First-principles data

Task: estimate the r²SCAN result for CoNi3Ge4 [Pm] (remark: the magnetic order is undecided).
Answer: highest magnetic moment on any atom 0.34 μ_B, magnetization 0.00 T, magnitude of the spin polarization at the Fermi level 0.00 % and magnetic energy difference ΔE = E_other − EFM (lowest-energy other order) -1 meV per magnetic atom

Task: estimate the r²SCAN+rVV10 result for orthorhombic Te3Y4Zn [Cmcm].
Answer: highest magnetic moment on any atom 0.13 μ_B, magnetization 0.03 T, magnitude of the spin polarization at the Fermi level 18 % and magnetic energy difference ΔE = E_other − EFM (lowest-energy other order) 9 meV per magnetic atom

When CoO (NaCl type, Fm-3m) is measured, the ordered moment is 3.8 μB (for Co, extrapolated to 0 K).
Task: estimate the r²SCAN+U result for zinc-blende CoO [F-43m].
Answer: highest magnetic moment on any atom 2.44 μ_B, magnetization 0.00 T and magnetic energy difference ΔE = E_other − EFM (lowest-energy other order) -90 meV per magnetic atom

Q: What does r²SCAN give for tetragonal In2NTi6 [P4/mmm] (remark: the magnetic order is undecided)?
A: The highest magnetic moment on any atom is 1.07 μ_B, the magnetization is 0.38 T, the magnitude of the spin polarization at the Fermi level is 2 % and the magnetic energy difference ΔE = E_other − EFM (lowest-energy other order) is 2 meV per magnetic atom.

Q: What does r²SCAN give for orthorhombic GaOV3 [Cmcm]?
A: The highest magnetic moment on any atom is 1.43 μ_B, the magnetization is 0.00 T and the magnitude of the spin polarization at the Fermi level is 0.00 %.

Q: What does HSE06 give for tetragonal O9SrV4 [P4/n]?
A: The highest magnetic moment on any atom is 0.68 μ_B, the magnetization is 0.00 T and the magnetic energy difference ΔE = E_other − EFM (lowest-energy other order) is -7 meV per magnetic atom.

Task: estimate the r²SCANh result for Li8CrO6 [P63cm] (remark: the magnetic order is undecided).
Answer: highest magnetic moment on any atom 1.51 μ_B, magnetization 0.00 T and magnetic energy difference ΔE = E_other − EFM (lowest-energy other order) 0.0 meV per magnetic atom

Task: estimate the HSE06 result for ZnFeGe2O6 [C2/c].
Answer: highest magnetic moment on any atom 3.50 μ_B, magnetization 0.00 T and magnetic energy difference ΔE = E_other − EFM (lowest-energy other order) -1 meV per magnetic atom

Task: estimate the r²SCAN+U result for orthorhombic CaGeO4V [Pnma].
Answer: highest magnetic moment on any atom 2.27 μ_B, magnetization 0.00 T and magnetic energy difference ΔE = E_other − EFM (lowest-energy other order) -34 meV per magnetic atom

Task: estimate the r²SCAN+U result for Ca8La8Co7Nb8VO48 [P1].
Answer: highest magnetic moment on any atom 2.62 μ_B, magnetization 0.07 T and magnetic energy difference ΔE = E_other − EFM (lowest-energy other order) -6 meV per magnetic atom

Task: estimate the r²SCANh result for Bi8GaIr7O32 [P1] (remark: the magnetic order is undecided).
Answer: highest magnetic moment on any atom 0.77 μ_B and magnetization 0.04 T

Q: What does r²SCAN give for triclinic Ag8F28NiSc4Zn3 [P-1] (remark: the magnetic order is undecided)?
A: The highest magnetic moment on any atom is 1.72 μ_B, the magnetization is 0.04 T and the magnetic energy difference ΔE = E_other − EFM (lowest-energy other order) is 0.0 meV per magnetic atom.

Q: What does r²SCAN give for Ti4Ni2O [Fd-3m]?
A: The highest magnetic moment on any atom is 0.46 μ_B, the magnetization is 0.41 T, the magnitude of the spin polarization at the Fermi level is 46 % and the magnetic energy difference ΔE = E_other − EFM (lowest-energy other order) is 10 meV per magnetic atom.

Q: What does r²SCAN give for cubic Co3Ga2MnV2 [Pn-3m]?
A: The highest magnetic moment on any atom is 2.17 μ_B, the magnetization is 0.25 T, the magnitude of the spin polarization at the Fermi level is 100 % and the magnetic energy difference ΔE = E_other − EFM (lowest-energy other order) is -47 meV per magnetic atom.

Task: estimate the r²SCAN result for tetragonal GeMnTe4Tl2 [I-42m].
Answer: highest magnetic moment on any atom 4.39 μ_B, magnetization 0.00 T and magnetic energy difference ΔE = E_other − EFM (lowest-energy other order) -17 meV per magnetic atom

Task: estimate the r²SCAN+U result for triclinic Co3GeNi8O32P8 [P1] (remark: the magnetic order is undecided).
Answer: highest magnetic moment on any atom 2.63 μ_B, magnetization 0.02 T and magnetic energy difference ΔE = E_other − EFM (lowest-energy other order) -4 meV per magnetic atom

Task: estimate the r²SCAN result for tetragonal Al2CuMn [P4/mmm].
Answer: highest magnetic moment on any atom 3.05 μ_B, magnetization 0.00 T, magnitude of the spin polarization at the Fermi level 0.00 % and magnetic energy difference ΔE = E_other − EFM (lowest-energy other order) -22 meV per magnetic atom

Task: estimate the r²SCAN result for rhombohedral BBe3Fe2 [R-3m].
Answer: highest magnetic moment on any atom 2.43 μ_B, magnetization 1.09 T, magnitude of the spin polarization at the Fermi level 39 % and magnetic energy difference ΔE = E_other − EFM (lowest-energy other order) 114 meV per magnetic atom

Task: estimate the r²SCAN+U result for Ca3HgCo16O32 [P1] (remark: the magnetic order is undecided).
Answer: highest magnetic moment on any atom 1.08 μ_B, magnetization 0.00 T and magnetic energy difference ΔE = E_other − EFM (lowest-energy other order) -14 meV per magnetic atom

Q: What does r²SCAN give for orthorhombic CoGeZr [Pnma]?
A: The highest magnetic moment on any atom is 1.18 μ_B, the magnetization is 0.00 T, the magnitude of the spin polarization at the Fermi level is 0.00 % and the magnetic energy difference ΔE = E_other − EFM (lowest-energy other order) is -10 meV per magnetic atom.

Task: estimate the r²SCAN result for Ruddlesden-Popper Sr3Mo2O7 [I4/mmm].
Answer: highest magnetic moment on any atom 0.82 μ_B, magnetization 0.00 T, magnitude of the spin polarization at the Fermi level 0.00 % and magnetic energy difference ΔE = E_other − EFM (lowest-energy other order) -135 meV per magnetic atom

Q: What does r²SCAN give for BiMg2O4 [Fd-3m]?
A: The highest magnetic moment on any atom is 0.17 μ_B, the magnetization is 0.00 T and the magnetic energy difference ΔE = E_other − EFM (lowest-energy other order) is -7 meV per magnetic atom.

Task: estimate the r²SCAN+U+rVV10 result for Li7W5O16 [P1].
Answer: highest magnetic moment on any atom 0.58 μ_B and magnetization 0.00 T

Task: estimate the r²SCAN result for cubic Co2Mn3 [P4_132].
Answer: highest magnetic moment on any atom 3.83 μ_B, magnetization 1.91 T, magnitude of the spin polarization at the Fermi level 21 % and magnetic energy difference ΔE = E_other − EFM (lowest-energy other order) -26 meV per magnetic atom

Task: estimate the r²SCAN+rVV10 result for orthorhombic Ce3Ge4Li4 [Immm].
Answer: highest magnetic moment on any atom 0.90 μ_B, magnetization 0.00 T and magnitude of the spin polarization at the Fermi level 0.00 %

Q: What does r²SCAN give for CuNi3O6 [P-1] (remark: the magnetic order is undecided)?
A: The highest magnetic moment on any atom is 0.79 μ_B, the magnetization is 0.11 T and the magnitude of the spin polarization at the Fermi level is 100 %.

Q: What does r²SCAN give for monoclinic CrCu47Sn16 [Cm]?
A: The highest magnetic moment on any atom is 3.46 μ_B, the magnetization is 0.05 T, the magnitude of the spin polarization at the Fermi level is 4 % and the magnetic energy difference ΔE = E_other − EFM (lowest-energy other order) is 11 meV per magnetic atom.

Q: What does r²SCAN+rVV10 give for cubic Nb3Sn (remark: the magnetic order is undecided)?
A: The highest magnetic moment on any atom is 0.10 μ_B, the magnetization is 0.08 T, the magnitude of the spin polarization at the Fermi level is 18 % and the magnetic energy difference ΔE = E_other − EFM (lowest-energy other order) is 2 meV per magnetic atom.

Task: estimate the r²SCAN result for UCoGa5 [P4/mmm].
Answer: highest magnetic moment on any atom 2.17 μ_B, magnetization 0.00 T, magnitude of the spin polarization at the Fermi level 0.00 % and magnetic energy difference ΔE = E_other − EFM (lowest-energy other order) -13.8 meV per magnetic atom

Q: What does r²SCAN+rVV10 give for orthorhombic Eu2GeIn [Pbcm]?
A: The highest magnetic moment on any atom is 6.90 μ_B, the magnetization is 1.57 T, the magnitude of the spin polarization at the Fermi level is 62 % and the magnetic energy difference ΔE = E_other − EFM (lowest-energy other order) is 5 meV per magnetic atom.

Task: estimate the r²SCAN+U result for orthorhombic Al2NiO4 [Pnma].
Answer: highest magnetic moment on any atom 1.67 μ_B, magnetization 0.00 T and magnetic energy difference ΔE = E_other − EFM (lowest-energy other order) -2.7 meV per magnetic atom

Task: estimate the r²SCAN result for La2GdO3 [P-3m1].
Answer: highest magnetic moment on any atom 6.89 μ_B, magnetization 0.00 T, magnitude of the spin polarization at the Fermi level 0.00 % and magnetic energy difference ΔE = E_other − EFM (lowest-energy other order) -12 meV per magnetic atom